First-principles data

Task: estimate the HSE06 hybrid DFT result for a Si dangling bond (backed by three O) with added Br near the interface of SiO2 on Si0.75Ge0.25(110) strained to Si (depth in a-SiO₂ = 4.3 Å, relative to interface 2) (remark: one site in one model).
Answer: net spin moment of the cell at charge 0 0.00 μB, shortest bond distance from the Br atom, to a neighbouring Si, charge state 0 2.155 angstrom and partial charge of the bromine atom from intrinsic atomic orbitals, charge state 0 -0.20 e